At the PBEsol level, a thin (110)-oriented layer of Ru2Ti3W (about 9 Å thick, with Co for the outermost Ru) (remark: doubtful) shows a net moment of 0.01 μB/atom.
According to MVS, monoclinic NbRhSe2Te2 (Pm) has a density of states within about 0.2 eV of the Fermi level of 0.115 states/eV per atom.
According to optB88-vdW, a 2D slab of monoclinic PtS6Sn2 (C2/m) (1 layer) has an ionization energy of 6.62 eV.
According to PBEsol, a neutral Y-on-Al antisite (12-fold site) in tetragonal Al8Mn4Y (I4/mmm) (26-atom cell, from the pure elements) has a defect formation energy of 2.66 eV.
According to PBEsol, rhombohedral ordered Cd0.8Zn0.2S0.8Te0.2 (R3m) has a volume of 25.2 Å³/atom.
At the r2SCAN level, Lu substituting for Ti in geikielite (MgTiO3) (R-3) (1 in 8) shows a lattice constant a of 5.102 Å, a lattice constant c of 13.93 Å, a mean distance from the doped site to its 6 nearest neighbours of 2.159 Å and a change in volume per atom of 2.307 %.
According to HSE06, a (100)-oriented tetragonal Ca2SrZn2 surface (I4/mmm) (7.4 Å film) (remark: doubtful: it includes the strain energy of another functional's geometry) has a surface energy of 0.46 J/m2.
At the LDA level, monoclinic Ga2S2Se2Zn (Pm) (remark: doubtful: it includes the strain energy of another functional's geometry) shows an energy of mixing from ZnGa2Se4 and ZnGa2S4 in the R3m structure of 8.224 meV/atom.
According to r2SCAN, a Ti substitutional on Hf in hexagonal Hf2Sb3Zr3 (P63/mcm) (1 in 8) has a lattice constant a of 8.435 Å, a lattice constant c of 5.716 Å, a mean distance from the doped site to its 8 nearest neighbours of 2.909 Å and a change in volume per atom of -0.845 %.
According to PBEsol, a (010)-oriented monoclinic O7Y2Zr2 surface (C2/m) (9.4 Å film) has a calculated band gap of 3.74 eV.
According to PBEsol, Ag2SiTeSe2 (Imm2) has a volume of 25.9 Å³/atom.
At the SevenNet-0+D3(BJ) (machine-learned potential) level, rhombohedral In4O9Sr3 (R32) shows a volume of 14.9 Å³/atom.
According to PBEsol, the neutral Sr vacancy in hexagonal Ag2Mg3Sr (P6/mmm) (36-atom cell, from the pure elements) has a defect formation energy of 2.67 eV.
According to PBEsol, the (110) surface of SiGe (Fmmm) (12.7 Å film, hydrogen-capped) has an ionization energy of 4.40 eV.
At the r2SCAN level, a Zr substitutional on Nb in trigonal C3HfNb2 (P-3m1) (1 in 8) shows a density of states within about 0.4 eV of the Fermi level of 0.276 states/eV per atom.
At the MACE-MPA-0 (machine-learned potential) level, tetragonal FeLaP2Ru (I-4m2) shows an energy of formation of -0.99 eV/atom.